Simulation summary

Task: estimate the r²SCAN-D4//ωB97X-D3(BJ) result for dissociative electron capture by gaseous SnH2(CO) to form the SnH2⁻ anion and neutral CO (remark: not checked against measurements).
Answer: Eth (thermochemical, 0 K) -0.73 eV

Task: estimate the ωB97M-V/C-PCM//B3LYP-D4 result for Si-Ge bond breaking by H2O in the water-solvated SiH2F-GeH3 cluster model of SiGe (3 further explicit waters, in pure water, associative path) (remark: this method missed its lab check).
Answer: complexation free energy at 25 °C (reactant complex minus separated reactants) 21.7 kJ mol⁻¹, ΔG of the first intermediate (adduct) vs. separated reactants at 25 °C 78.3 kJ mol⁻¹, free energy of the second transition state (Si–Ge bond breaking) relative to the isolated reactants at 25 °C 79.3 kJ mol⁻¹, Gibbs free energy of the second intermediate (bond cleaved, new group on the central atom) relative to the separated reactants at 25 °C 65.7 kJ mol⁻¹, relative free energy of TS3 (2 H transfers, 25 °C, isolated reactants = 0) 65.3 kJ mol⁻¹ and relative Gibbs energy of the post-reaction complex (25 °C, separated reactants as zero) -76.9 kJ mol⁻¹

Q: What does r²SCAN-D4/SMD//B3LYP-D4 give for the aqueous-phase oxidation of Si(GeH3)2(OH)-GeH3 (a model cluster for SiGe) with H2O2 at the Si-Ge bond (3 further explicit waters, etchant at 1 mol/L, multistep oxidation) (remark: this method missed its lab check; the change with temperature is unreliable; ωB97M-V's barriers for Ge and SiGe are far above those from measured etch rates)?
A: The common logarithm of the transition-state theory (TST) rate per bond per second in 1 molar etchant at 80 °C is 1.8.

Task: estimate the r²SCAN + dilute-defect thermodynamics result for nickel disilicide (Fm-3m, cubic) (0.2 at.% excess Ni) (remark: this method missed its lab check on diffusion in compounds; which defect holds an off-stoichiometry is unsure).
Answer: Q_eff (E_f + Em) for diffusion via Ni vacancies at 300 °C 3.76 eV, Q_eff (E_f + Em) for diffusion via Si vacancies at 300 °C 1.55 eV, effective activation energy for diffusion via the Ni antisite-vacancy pair at 300 °C (formation + migration) 1.88 eV, total effective activation energy for diffusion by vacancy pairs (divacancies) at 300 °C, formation plus migration 3.37 eV, Q_eff (300 °C, Ni interstitial, formation + migration) 3.65 eV and Q_eff (300 °C, Si interstitial, formation + migration) 5.10 eV

Task: estimate the r²SCAN ΔSCF on r²SCAN+rVV10 geometries result for a C atom (in C9H24HfN3; bonded to 3 H and C; one of 3 alike) of the adsorbed product of the step Si-H* + Hf(NEtMe)4 → Si-Hf(NEtMe)3* + HNEtMe on hydrogen-passivated Si(111) surface with one H per outermost Si atom (coverage 0.87 per nm²) (remark: its lab check passed, but had no case like this; the product may have lower forms).
Answer: C 1s XPS peak position on a binding-energy scale zeroed at the adsorbate-free surface's vacuum level and calibrated with one measured line 289.81 eV

Q: What does r²SCAN+rVV10 give for polar orthorhombic (Pca21) Hf0.5Zr0.5O2 with Mg on 3.12% of the cation sites and compensating vacancies on 1.56% of the O sites (stress-free, one quasi-random Zr16Hf15MgO63 cell, uniform polarization reversal with oxygen crossing the cation planes, through Pbcm)?
A: The mean anion shift relative to the cation sublattice is 0.703 Å and the effective charge per anion over the polarisation reversal path is -2.00 e.

Task: estimate the PBEsol + Kubo-Greenwood result for O atoms dispersed at random in the lattice interstices of iridium (Fm-3m, cubic) (5.8 per 100 lattice sites, atoms at rest, averaged over directions) (remark: not checked against measurements).
Answer: residual resistivity ρ0 28.5 μΩ-cm and specific residual resistivity of the defects ρ0/c 4.9 μΩ cm per % of sites

Task: estimate the DD-RSH-CAM result for Cr on the Ta site in tantalum(V) nitride (Cmcm, orthorhombic) (on the 8f site with 6 N neighbours at a mean 2.09 Å) (remark: less sure for a partly filled d or f shell; this method missed its lab check).
Answer: (+/0) donor level above the valence band 0.19 eV and (+/0) donor level below the conduction band 2.11 eV

Task: estimate the ωB97M-V//ωB97X-D3(BJ) result for gaseous HfHCl2 (name: dichlorohydridohafnium) (remark: not checked against measurements).
Answer: vertical ionization energy 7.97 eV, ionization energy (adiabatic) 7.57 eV, EA_v 1.00 eV, adiabatic electron affinity (EA_a) 1.05 eV and VDE (anion) 1.15 eV

Task: estimate the r²SCAN+rVV10 result for the reaction O-[C4H12NSi]* + MoCl5 → O-MoCl4* + [C4H12NSi]Cl at a full inhibitor layer of bis(dimethylamino)dimethylsilane (bound by SiMe2(NMe2)2 + H* → SiC4H12N* + C2H7N; 0.7 per nm²) on methylated amorphous SiO2 as a model for SiOCH, with 2.8 Si–CH3 nm⁻² and 1.4 OH nm⁻² (1.45 nm² cell) (remark: not checked against measurements; one patch of a glass that a learned potential made; the adsorbed precursor is ionized, so this holds only at about one per cell; the slab may have a lower form).
Answer: activation barrier from the adsorbed state 2.87 eV

Q: What does rev-vdW-DF2 give for an adlayer of C2H5 on Ni(111) (0.85 nm² cell) (remark: a forced packing, past saturation)?
A: The work function Φ at 9.4 nm⁻² is 3.74 eV, the average Bader charge per adsorbate at a coverage of 9.4 nm⁻² is -0.25 e, the work function Φ at 10.6 nm⁻² is 3.77 eV and the average Bader charge per adsorbate at a coverage of 10.6 nm⁻² is -0.24 e.

Task: estimate the PBEsol ΔSCF on r²SCAN+rVV10 geometries result for a surface Ru atom (bonded to 9 Ru, and to O and C of the adsorbate; level with the adsorbate-free surface's top heavy atom; one of 3 alike) beside intact adsorbed W(CO)6 on pristine Ru(0001) (coverage 0.99 per nm²) (remark: its lab check passed, but had no case like this; at best metastable, as a reacted form is lower).
Answer: Fermi-referenced Ru 3d5/2 XPS binding energy calibrated to a single measured peak 279.89 eV and EB(Ru 3d5/2) − EB(substrate Ru 3d5/2) -0.10 eV

Task: estimate the RPBE on rescaled PBEsol geometries result for a free-standing (111) slab, 2.26 nm thick, of platinum (Fm-3m, cubic) (10 atomic layers, 300 K, current along [10-1]) (remark: not checked against measurements).
Answer: ballistic-limit G/W (chemical potential shift Δμ = -0.2 eV) 52.4 G₀/nm, ballistic-limit G/W (chemical potential shift Δμ = -0.1 eV) 54.9 G₀/nm, ballistic-limit G/W (chemical potential shift Δμ = +0.1 eV) 44.4 G₀/nm and ballistic-limit G/W (chemical potential shift Δμ = +0.2 eV) 36.7 G₀/nm

Q: What does r²SCAN give for an O atom (neighbours Ga at 1.82 Å (which has 4 O), Ga at 1.85 Å (4 O), Zn at 1.94 Å (4 O)) in underdense amorphous InGaZnO4 of density 5.24 g/cm³ (defect-free, quenched sample 7) (remark: not checked against measurements; a learned potential made the glass)?
A: The initial-state O 1s core-level shift (CLS) from the mean O binding energy in the defect-free film is 0.39 eV.

Q: What does LDA give for wurtzite Ga0.75Sc0.25N with La on 8.33% of the cation sites (stress-free, one quasi-random Ga32Sc12La4N48 cell) (remark: not checked against measurements)?
A: The piezoelectric coupling coefficient kt^2 is 11.7 %.

Q: What does DD-PBE0 give for an interstitial O2 molecule in amorphous Ga2O3 (at a site beside a void where it rests at charge 0 as a triplet O2 molecule, with O bonded to no metal, and O bonded to no metal, Fermi level at the conduction band minimum, against O2 gas) (remark: a learned potential made the glass; not checked against measurements, and a related check on crystals missed; without dispersion; one site in one model)?
A: The E_f (q = 0) is 0.61 eV, the E_f (q = -1) is -0.82 eV and the E_f (q = -2) is -2.32 eV.